Computed values

We ran PET-OMAD-S (machine-learned potential) on Sc2ZnAl intermetallic [No. 123] and found that its atomic volume is 18 Å³ per atom.